Relaxed structures from a DFT study of the etch step (*O)3SiF + H(g) → (*O)2SiHF + *O• (H• breaking the Si-O back bond, from the Si side) on amorphous SiO2 with 4.1 F per nm²

They can include metastable forms and reference structures, such as a clean host or a free molecule. Learned potentials proposed many of the starting structures, and made any amorphous part.

A slab (F6H7O54Si29, net moment 1 μB), relaxed in r2SCAN+rVV10 with the first 34 atoms held:
96
Lattice="12.0481 0 0 -0.1842 12.0409 0 0 0 25" pbc="T T F"
H 6.495 8.504 6
H 1.397 2.37 6.221
H 5.891 4.253 6.189
H 11.44 11.547 6.235
O 0.269 11.591 6.618
O 0.771 2.226 6.933
O 8.161 3.645 7.092
H 10.633 4.226 7.212
Si 6.606 3.958 7.436
Si 6.571 8.685 7.449
Si 0.771 0.764 7.654
O 7.192 10.182 7.744
H 2.94 4.14 7.884
Si 9.444 3.98 8.027
O 5.941 2.668 8.148
O 7.549 7.546 8.092
O 5.076 8.57 8.086
O 2.237 0.405 8.21
O 6.488 5.182 8.481
O 9.145 0.083 8.704
O 11.695 0.874 8.784
O 9.067 5.368 8.81
O 3.884 10.753 8.875
O 9.703 2.679 8.951
Si 7.654 6.183 8.968
Si 7.948 10.878 9.001
Si 3.326 0.06 9.347
Si 10.2 1.178 9.301
Si 4.285 9.267 9.312
O 8.806 9.659 9.647
O 2.968 8.441 9.835
O 6.863 11.426 10.101
O 5.329 9.28 10.562
O 2.308 11.819 10.685
Si 3.013 4.297 9.33
O 3.01 5.892 9.467
O 4.47 1.164 9.659
Si 5.359 2.515 9.661
O 4.383 3.748 9.988
O 1.805 3.59 10.148
O 7.308 6.456 10.519
Si 2.848 7.024 10.577
O 6.538 2.622 10.781
O 10.346 1.1 10.902
Si 9.182 9.48 11.222
O 1.405 6.794 11.285
O 10.661 10.021 11.499
O 11.737 3.282 11.551
O 4.128 7.036 11.585
Si 1.307 3.314 11.668
O 9.007 7.964 11.737
Si 7.101 11.496 11.709
O 9.047 3.184 11.757
Si 10.459 2.37 11.912
Si 4.972 8.397 11.921
Si 7.612 2.446 11.978
Si 7.665 7.082 11.957
Si 2 0.288 12.134
O 7.957 0.871 12.055
O 8.145 10.349 12.099
O 1.962 1.921 12.213
O 0.313 11.817 12.345
O 6.406 7.951 12.521
O 1.713 4.577 12.633
Si 1.179 6.115 12.746
O 5.848 11.358 12.73
Si 11.41 10.611 12.802
O 3.999 9.26 12.877
O 7.989 5.924 13.029
O 11.709 6.101 13.346
O 0.233 9.359 13.339
O 2.738 11.609 13.258
O 10.724 1.834 13.402
O 7.095 2.815 13.472
O 1.923 7.183 13.731
O 10.361 11.259 13.874
Si 3.354 10.278 13.962
Si 1.132 8.479 14.361
Si 5.894 11.385 14.374
Si 10.264 0.714 14.458
Si 8.537 5.669 14.511
F 9.183 4.231 14.575
O 8.739 1.061 14.841
Si 7.372 1.925 14.814
O 6.183 0.842 14.929
Si 11.298 6.488 14.887
O 9.701 6.705 14.931
O 2.27 9.494 14.884
F 7.117 10.522 14.855
O 4.54 10.748 14.94
O 0.057 7.809 15.384
F 7.364 5.76 15.536
F 11.137 0.861 15.755
F 11.689 5.292 15.828
F 7.295 2.878 16.051
H 7.81 0.144 17.529

A slab (F6H7O54Si29, net moment 1 μB), relaxed in r2SCAN+rVV10 with the first 34 atoms held:
96
Lattice="12.0481 0 0 -0.1842 12.0409 0 0 0 25" pbc="T T F"
H 6.495 8.504 6
H 1.397 2.37 6.221
H 5.891 4.253 6.189
H 11.44 11.547 6.235
O 0.269 11.591 6.618
O 0.771 2.226 6.933
O 8.161 3.645 7.092
H 10.633 4.226 7.212
Si 6.606 3.958 7.436
Si 6.571 8.685 7.449
Si 0.771 0.764 7.654
O 7.192 10.182 7.744
H 2.94 4.14 7.884
Si 9.444 3.98 8.027
O 5.941 2.668 8.148
O 7.549 7.546 8.092
O 5.076 8.57 8.086
O 2.237 0.405 8.21
O 6.488 5.182 8.481
O 9.145 0.083 8.704
O 11.695 0.874 8.784
O 9.067 5.368 8.81
O 3.884 10.753 8.875
O 9.703 2.679 8.951
Si 7.654 6.183 8.968
Si 7.948 10.878 9.001
Si 3.326 0.06 9.347
Si 10.2 1.178 9.301
Si 4.285 9.267 9.312
O 8.806 9.659 9.647
O 2.968 8.441 9.835
O 6.863 11.426 10.101
O 5.329 9.28 10.562
O 2.308 11.819 10.685
Si 2.887 4.276 9.361
O 2.962 5.871 9.531
Si 5.317 2.535 9.638
O 4.492 1.142 9.661
O 4.248 3.68 9.995
O 1.634 3.627 10.206
O 7.379 6.478 10.531
Si 2.875 7.039 10.616
O 6.545 2.78 10.668
O 10.275 1.068 10.905
Si 9.34 9.535 11.173
O 1.466 6.832 11.39
O 10.889 9.915 11.375
O 4.173 7.076 11.604
Si 7.198 11.529 11.691
Si 1.247 3.276 11.765
O 9.06 8.06 11.755
O 11.691 3.045 11.935
O 9.006 3.179 11.891
Si 5.037 8.427 11.94
O 7.753 0.998 12.028
Si 7.496 2.568 11.954
Si 7.747 7.137 11.954
O 8.478 10.609 12.002
Si 10.314 2.193 12.079
Si 2.066 0.304 12.15
O 2.045 1.928 12.214
O 0.376 11.832 12.406
O 6.483 7.993 12.509
O 1.687 4.56 12.687
Si 11.622 10.469 12.714
Si 1.258 6.125 12.836
O 6.102 11.131 12.801
O 8.103 6.011 13.049
O 4.131 9.29 12.955
O 0.606 9.306 13.152
O 2.861 11.658 13.248
O 6.736 3.039 13.304
O 11.787 6.184 13.425
O 10.207 1.404 13.489
O 2.077 7.123 13.85
O 10.534 10.842 13.862
Si 3.548 10.388 13.988
F 4.35 2.457 14.122
Si 9.854 0.085 14.365
Si 1.362 8.516 14.355
Si 6.403 11.345 14.421
O 8.08 11.814 14.433
Si 5.874 2.446 14.539
Si 8.588 5.816 14.564
F 9.087 4.333 14.735
O 6.246 0.883 14.859
Si 11.388 6.653 14.94
O 2.471 9.562 14.91
O 4.753 10.985 14.916
O 9.784 6.82 14.978
F 6.83 9.971 15.138
O 0.162 8.001 15.341
F 7.385 6.028 15.543
H 6.075 3.261 15.731
F 10.323 0.399 15.832
F 11.797 5.52 15.951

A slab (F6H7O54Si29, net moment 1 μB), relaxed in r2SCAN+rVV10 with the first 34 atoms held:
96
Lattice="12.0481 0 0 -0.1842 12.0409 0 0 0 25" pbc="T T F"
H 6.495 8.504 6
H 1.397 2.37 6.221
H 5.891 4.253 6.189
H 11.44 11.547 6.235
O 0.269 11.591 6.618
O 0.771 2.226 6.933
O 8.161 3.645 7.092
H 10.633 4.226 7.212
Si 6.606 3.958 7.436
Si 6.571 8.685 7.449
Si 0.771 0.764 7.654
O 7.192 10.182 7.744
H 2.94 4.14 7.884
Si 9.444 3.98 8.027
O 5.941 2.668 8.148
O 7.549 7.546 8.092
O 5.076 8.57 8.086
O 2.237 0.405 8.21
O 6.488 5.182 8.481
O 9.145 0.083 8.704
O 11.695 0.874 8.784
O 9.067 5.368 8.81
O 3.884 10.753 8.875
O 9.703 2.679 8.951
Si 7.654 6.183 8.968
Si 7.948 10.878 9.001
Si 3.326 0.06 9.347
Si 10.2 1.178 9.301
Si 4.285 9.267 9.312
O 8.806 9.659 9.647
O 2.968 8.441 9.835
O 6.863 11.426 10.101
O 5.329 9.28 10.562
O 2.308 11.819 10.685
Si 2.888 4.278 9.36
O 2.968 5.872 9.533
Si 5.318 2.535 9.639
O 4.492 1.141 9.662
O 4.247 3.678 9.995
O 1.632 3.633 10.203
O 7.377 6.479 10.53
Si 2.875 7.039 10.617
O 6.546 2.781 10.666
O 10.276 1.07 10.904
Si 9.341 9.535 11.172
O 1.464 6.834 11.389
O 10.89 9.918 11.372
O 4.171 7.08 11.609
Si 7.199 11.529 11.693
Si 1.241 3.281 11.76
O 9.065 8.058 11.751
O 11.687 3.051 11.928
O 9.005 3.179 11.897
Si 5.044 8.426 11.939
O 7.756 0.998 12.02
Si 7.494 2.568 11.955
Si 7.752 7.136 11.951
O 8.475 10.603 12.002
Si 2.06 0.312 12.144
Si 10.313 2.192 12.082
O 2.041 1.933 12.208
O 0.378 11.832 12.406
O 6.489 7.994 12.509
O 1.682 4.563 12.686
Si 11.616 10.473 12.715
Si 1.252 6.127 12.834
O 6.112 11.139 12.819
O 8.106 6.009 13.046
O 4.145 9.293 12.962
O 0.604 9.309 13.149
O 2.864 11.669 13.243
O 6.726 3.036 13.301
O 11.782 6.189 13.421
O 10.221 1.405 13.489
O 2.072 7.125 13.848
O 10.531 10.843 13.858
Si 3.529 10.388 13.971
F 4.314 2.517 14.075
Si 9.849 0.088 14.369
Si 1.352 8.515 14.352
Si 6.45 11.4 14.428
O 8.087 11.842 14.442
Si 5.829 2.462 14.521
Si 8.568 5.834 14.571
F 9.036 4.347 14.776
O 6.154 0.897 14.853
Si 11.379 6.653 14.937
O 2.465 9.563 14.903
O 4.731 11.008 14.923
O 9.778 6.825 14.978
F 6.767 10.029 15.206
O 0.155 8.001 15.341
F 7.357 6.096 15.527
H 6.028 3.279 15.713
F 10.345 0.397 15.83
F 11.788 5.518 15.947

A slab (F6H7O54Si29, net moment 1 μB), relaxed in r2SCAN+rVV10 with the first 34 atoms held:
96
Lattice="12.0481 0 0 -0.1842 12.0409 0 0 0 25" pbc="T T F"
H 6.495 8.504 6
H 1.397 2.37 6.221
H 5.891 4.253 6.189
H 11.44 11.547 6.236
O 0.269 11.59 6.618
O 0.771 2.226 6.933
O 8.161 3.645 7.092
H 10.634 4.226 7.212
Si 6.606 3.958 7.436
Si 6.571 8.685 7.449
Si 0.771 0.764 7.654
O 7.192 10.182 7.744
H 2.94 4.14 7.884
Si 9.444 3.98 8.027
O 5.941 2.668 8.148
O 7.549 7.546 8.092
O 5.076 8.57 8.086
O 2.237 0.405 8.21
O 6.488 5.182 8.481
O 9.145 0.083 8.704
O 11.695 0.874 8.784
O 9.067 5.368 8.81
O 3.884 10.753 8.875
O 9.703 2.679 8.951
Si 7.654 6.183 8.968
Si 7.948 10.878 9
Si 3.326 0.06 9.346
Si 10.2 1.178 9.301
Si 4.285 9.267 9.312
O 8.806 9.659 9.647
O 2.968 8.441 9.835
O 6.863 11.426 10.101
O 5.329 9.28 10.562
O 2.308 11.819 10.685
Si 2.933 4.273 9.349
O 2.956 5.87 9.493
Si 5.326 2.524 9.634
O 4.478 1.151 9.658
O 4.304 3.709 9.996
O 1.707 3.575 10.181
O 7.362 6.481 10.524
O 6.577 2.683 10.648
Si 2.861 7.024 10.591
O 10.259 1.042 10.905
Si 9.286 9.542 11.196
O 1.451 6.796 11.358
O 10.839 9.901 11.381
O 4.163 7.037 11.569
Si 1.295 3.245 11.729
Si 7.166 11.551 11.709
O 11.734 3.053 11.805
O 9.007 8.069 11.773
Si 7.534 2.575 11.944
O 9.06 3.142 11.905
Si 4.994 8.402 11.921
Si 7.703 7.131 11.957
O 8.427 10.612 12.045
Si 10.39 2.186 12.051
Si 2.064 0.274 12.154
O 7.719 0.998 12.168
O 2.059 1.899 12.24
O 0.368 11.797 12.328
O 6.432 7.975 12.513
O 1.713 4.525 12.658
Si 11.649 10.422 12.676
Si 1.235 6.073 12.796
O 6.005 11.124 12.758
O 4.033 9.239 12.908
O 8.071 5.999 13.033
O 6.737 3.374 13.135
O 0.616 9.23 13.066
O 2.806 11.6 13.271
O 11.752 6.105 13.358
O 10.413 1.47 13.489
O 2.033 7.054 13.834
O 10.666 10.857 13.895
Si 3.443 10.292 13.993
Si 1.292 8.437 14.317
Si 6.144 11.027 14.385
Si 10.708 0.294 14.555
Si 8.489 5.765 14.557
F 8.886 4.25 14.728
F 7.051 9.793 14.753
Si 11.345 6.549 14.881
O 2.37 9.48 14.915
O 4.651 10.789 14.94
O 6.982 0.301 15.024
O 9.747 6.684 14.976
F 0.03 0.634 15.257
O 0.068 7.931 15.268
F 7.3 6.075 15.522
O 9.552 0.272 15.659
F 11.814 5.421 15.872
Si 8.084 0.758 16.125
H 8.012 2.203 16.315
F 7.768 0.021 17.483

A slab (F6H7O54Si29, net moment 1 μB), relaxed in r2SCAN+rVV10 with the first 34 atoms held:
96
Lattice="12.0481 0 0 -0.1842 12.0409 0 0 0 25" pbc="T T F"
H 6.495 8.504 6
H 1.397 2.37 6.221
H 5.891 4.253 6.189
H 11.44 11.547 6.235
O 0.269 11.591 6.618
O 0.771 2.226 6.933
O 8.161 3.645 7.092
H 10.633 4.226 7.212
Si 6.606 3.958 7.436
Si 6.571 8.685 7.449
Si 0.771 0.764 7.654
O 7.192 10.182 7.744
H 2.94 4.14 7.884
Si 9.444 3.98 8.027
O 5.941 2.668 8.148
O 7.549 7.546 8.092
O 5.076 8.57 8.086
O 2.237 0.405 8.21
O 6.488 5.182 8.481
O 9.145 0.083 8.704
O 11.695 0.874 8.784
O 9.067 5.368 8.81
O 3.884 10.753 8.875
O 9.703 2.679 8.951
Si 7.654 6.183 8.968
Si 7.948 10.878 9.001
Si 3.326 0.06 9.347
Si 10.2 1.178 9.301
Si 4.285 9.267 9.312
O 8.806 9.659 9.647
O 2.968 8.441 9.835
O 6.863 11.426 10.101
O 5.329 9.28 10.562
O 2.308 11.819 10.685
Si 2.888 4.277 9.361
O 2.964 5.871 9.532
Si 5.317 2.535 9.638
O 4.492 1.141 9.661
O 4.248 3.68 9.995
O 1.634 3.628 10.206
O 7.378 6.478 10.531
Si 2.875 7.039 10.617
O 6.545 2.779 10.667
O 10.276 1.069 10.905
Si 9.34 9.535 11.172
O 1.465 6.833 11.39
O 10.89 9.916 11.375
O 4.173 7.077 11.605
Si 7.199 11.53 11.691
Si 1.246 3.277 11.764
O 9.062 8.06 11.753
O 11.691 3.047 11.934
O 9.006 3.18 11.893
Si 5.038 8.428 11.94
O 7.756 0.999 12.026
Si 7.496 2.568 11.953
Si 7.748 7.138 11.952
O 8.478 10.608 12.002
Si 2.065 0.305 12.15
Si 10.314 2.194 12.079
O 2.044 1.929 12.213
O 0.376 11.833 12.406
O 6.485 7.995 12.508
O 1.685 4.561 12.688
Si 11.622 10.47 12.714
Si 1.257 6.126 12.837
O 6.103 11.136 12.803
O 8.105 6.012 13.048
O 4.133 9.292 12.956
O 0.606 9.307 13.153
O 2.861 11.66 13.248
O 6.733 3.038 13.302
O 11.786 6.187 13.425
O 10.208 1.407 13.49
O 2.077 7.125 13.849
O 10.534 10.844 13.861
Si 3.549 10.391 13.987
F 4.344 2.445 14.104
Si 9.854 0.088 14.365
Si 1.362 8.517 14.355
Si 6.406 11.35 14.422
O 8.081 11.817 14.433
Si 5.865 2.446 14.533
Si 8.57 5.845 14.573
F 9.033 4.356 14.783
O 6.244 0.887 14.862
Si 11.384 6.657 14.939
O 2.472 9.564 14.909
O 4.753 10.99 14.917
O 9.782 6.834 14.976
F 6.829 9.978 15.143
O 0.163 8.003 15.342
F 7.36 6.111 15.53
H 6.053 3.268 15.722
F 10.325 0.4 15.832
F 11.785 5.522 15.952

A slab (F6H7O54Si29, net moment 1 μB), relaxed in r2SCAN+rVV10 with the first 34 atoms held:
96
Lattice="12.0481 0 0 -0.1842 12.0409 0 0 0 25" pbc="T T F"
H 6.495 8.504 6
H 1.397 2.37 6.221
H 5.891 4.253 6.189
H 11.44 11.547 6.235
O 0.269 11.591 6.618
O 0.771 2.226 6.933
O 8.161 3.645 7.092
H 10.633 4.226 7.212
Si 6.606 3.958 7.436
Si 6.571 8.685 7.449
Si 0.771 0.764 7.654
O 7.192 10.182 7.744
H 2.94 4.14 7.884
Si 9.444 3.98 8.027
O 5.941 2.668 8.148
O 7.549 7.546 8.092
O 5.076 8.57 8.086
O 2.237 0.405 8.21
O 6.488 5.182 8.481
O 9.145 0.083 8.704
O 11.695 0.874 8.784
O 9.067 5.368 8.81
O 3.884 10.753 8.875
O 9.703 2.679 8.951
Si 7.654 6.183 8.968
Si 7.948 10.878 9.001
Si 3.326 0.06 9.347
Si 10.2 1.178 9.301
Si 4.285 9.267 9.312
O 8.806 9.659 9.647
O 2.968 8.441 9.835
O 6.863 11.426 10.101
O 5.329 9.28 10.562
O 2.308 11.819 10.685
Si 2.963 4.271 9.35
O 2.989 5.868 9.499
Si 5.349 2.511 9.641
O 4.479 1.149 9.66
O 4.331 3.704 10.005
O 1.73 3.578 10.174
O 7.331 6.469 10.523
O 6.611 2.632 10.642
Si 2.869 7.024 10.591
O 10.27 1.066 10.907
Si 9.238 9.506 11.208
O 1.452 6.793 11.345
O 10.777 9.909 11.416
O 4.163 7.044 11.581
O 11.712 3.12 11.746
Si 1.281 3.261 11.711
Si 7.138 11.537 11.71
O 9.005 8.012 11.757
O 9.023 3.167 11.888
Si 4.994 8.411 11.928
Si 10.373 2.248 12.018
Si 7.526 2.524 11.97
Si 7.683 7.104 11.959
Si 2.034 0.272 12.144
O 8.307 10.498 12.075
O 7.819 0.953 12.164
O 2.01 1.899 12.236
O 0.342 11.786 12.31
O 6.433 7.982 12.524
O 1.71 4.529 12.654
Si 11.607 10.43 12.693
O 5.894 11.271 12.717
Si 1.228 6.078 12.785
O 4.029 9.253 12.906
O 8.013 5.956 13.035
O 0.568 9.235 13.089
O 6.702 3.12 13.218
O 11.745 6.112 13.345
O 2.772 11.604 13.267
O 10.473 1.568 13.476
O 2.023 7.063 13.821
O 10.63 10.909 13.904
Si 3.422 10.295 13.988
H 4.418 2.754 14.258
Si 1.274 8.435 14.319
Si 5.947 11.499 14.344
Si 10.73 0.37 14.518
Si 5.853 2.562 14.485
Si 8.481 5.773 14.558
O 6.211 1.007 14.734
F 8.932 4.283 14.767
Si 11.32 6.554 14.864
O 9.726 6.737 14.92
O 2.356 9.476 14.91
F 7.187 10.736 14.922
O 4.607 10.83 14.937
F 0.067 0.64 15.227
O 0.065 7.915 15.28
F 7.299 6.108 15.523
O 9.463 0.494 15.557
F 6.288 3.378 15.755
F 11.745 5.41 15.855

A slab (F6H7O54Si29, net moment 1 μB), relaxed in r2SCAN+rVV10 with the first 34 atoms held:
96
Lattice="12.0481 0 0 -0.1842 12.0409 0 0 0 25" pbc="T T F"
H 6.495 8.504 6
H 1.397 2.37 6.221
H 5.891 4.253 6.189
H 11.44 11.547 6.235
O 0.269 11.591 6.618
O 0.771 2.226 6.933
O 8.161 3.645 7.092
H 10.633 4.226 7.212
Si 6.606 3.958 7.436
Si 6.571 8.685 7.449
Si 0.771 0.764 7.654
O 7.192 10.182 7.744
H 2.94 4.14 7.884
Si 9.444 3.98 8.027
O 5.941 2.668 8.148
O 7.549 7.546 8.092
O 5.076 8.57 8.086
O 2.237 0.405 8.21
O 6.488 5.182 8.481
O 9.145 0.083 8.704
O 11.695 0.874 8.784
O 9.067 5.368 8.81
O 3.884 10.753 8.875
O 9.703 2.679 8.951
Si 7.654 6.183 8.968
Si 7.948 10.878 9.001
Si 3.326 0.06 9.347
Si 10.2 1.178 9.301
Si 4.285 9.267 9.312
O 8.806 9.659 9.647
O 2.968 8.441 9.835
O 6.863 11.426 10.101
O 5.329 9.28 10.562
O 2.308 11.819 10.685
Si 3.013 4.296 9.33
O 3.009 5.891 9.469
O 4.472 1.163 9.656
Si 5.36 2.515 9.661
O 4.383 3.747 9.988
O 1.804 3.588 10.147
O 7.306 6.456 10.519
Si 2.848 7.024 10.578
O 6.549 2.63 10.772
O 10.344 1.099 10.902
Si 9.182 9.478 11.222
O 1.404 6.795 11.287
O 11.732 3.287 11.547
O 10.663 10.012 11.5
O 4.128 7.037 11.586
Si 1.301 3.315 11.665
O 9.004 7.962 11.738
Si 7.101 11.495 11.709
O 9.047 3.185 11.757
Si 10.459 2.37 11.911
Si 4.971 8.398 11.922
Si 7.612 2.448 11.977
Si 7.662 7.08 11.957
Si 1.995 0.285 12.133
O 7.95 0.872 12.058
O 8.15 10.352 12.098
O 1.943 1.918 12.214
O 0.309 11.812 12.338
O 6.405 7.951 12.522
O 1.711 4.576 12.632
H 4.576 1.898 12.685
Si 1.178 6.115 12.747
O 5.85 11.348 12.732
Si 11.41 10.605 12.801
O 3.997 9.26 12.878
O 7.985 5.922 13.028
O 11.708 6.101 13.347
O 0.236 9.357 13.341
O 2.727 11.605 13.26
O 10.726 1.833 13.399
O 7.102 2.818 13.475
O 1.923 7.18 13.734
O 10.362 11.256 13.872
Si 3.351 10.277 13.964
Si 1.133 8.476 14.364
Si 5.896 11.381 14.374
Si 10.27 0.711 14.457
Si 8.536 5.669 14.51
F 9.186 4.233 14.574
O 8.745 1.057 14.846
Si 7.379 1.922 14.814
O 6.192 0.838 14.928
Si 11.295 6.488 14.887
O 9.699 6.708 14.928
O 2.271 9.489 14.888
F 7.114 10.514 14.86
O 4.537 10.753 14.94
O 0.055 7.808 15.386
F 7.363 5.757 15.536
F 11.148 0.858 15.749
F 11.683 5.292 15.829
F 7.3 2.871 16.053
